gaseous GaH(OEt), name: ethoxohydridogallium | binary-encounter-Bethe (BEB) theory on G0W0 levels//ωB97X-D3(BJ) (remark: not checked against measurements) | total electron-impact ionization cross section at 70 eV: 11.4 Å² | total electron-impact ionization cross section at 100 eV: 11.2 Å² | total electron-impact ionization cross section at 200 eV: 9.19 Å² | total electron-impact ionization cross section at 500 eV: 5.68 Å² | total electron-impact ionization cross section at 1000 eV: 3.56 Å²
gaseous ZnMe(SiH3), name: methyl(silyl)zinc | binary-encounter-Bethe (BEB) theory on G0W0 levels//ωB97X-D3(BJ) (remark: not checked against measurements) | total electron-impact ionization cross section at 70 eV: 11.1 Å² | total electron-impact ionization cross section at 100 eV: 10.7 Å² | total electron-impact ionization cross section at 200 eV: 8.60 Å² | total electron-impact ionization cross section at 500 eV: 5.29 Å² | total electron-impact ionization cross section at 1000 eV: 3.32 Å²
gaseous PtI2, name: platinum diiodide | binary-encounter-Bethe (BEB) theory on G0W0 levels//ωB97X-D3(BJ) (remark: not checked against measurements) | total electron-impact ionization cross section at 70 eV: 17.5 Å² | total electron-impact ionization cross section at 100 eV: 16.3 Å² | total electron-impact ionization cross section at 200 eV: 12.3 Å² | total electron-impact ionization cross section at 500 eV: 6.99 Å² | total electron-impact ionization cross section at 1000 eV: 4.18 Å²
gaseous SnMe3(SiCl3), name: trimethyl(trichlorosilyl)tin | binary-encounter-Bethe (BEB) theory on G0W0 levels//ωB97X-D3(BJ) (remark: not checked against measurements) | total electron-impact ionization cross section at 70 eV: 27.0 Å² | total electron-impact ionization cross section at 100 eV: 25.6 Å² | total electron-impact ionization cross section at 200 eV: 19.5 Å² | total electron-impact ionization cross section at 500 eV: 11.0 Å² | total electron-impact ionization cross section at 1000 eV: 6.59 Å²